Heusler LuAu<sub>2</sub>In by r2SCAN → magnetization M 0.00 μ_B/atom
HfNbNi<sub>4</sub>Si<sub>4</sub> [P4/mmm] by r2SCAN → magnetization M 0.00 μ_B/atom